DFT results

Formula; Case; Functional; Remark; Ead (negative values indicate attraction to the surface) [eV]
Hf(NEtMe)4 adsorbed on bare α-Al2O3(0001); coverage 0.73 per nm², intact; r2SCAN+rVV10; not checked against measurements; -6.03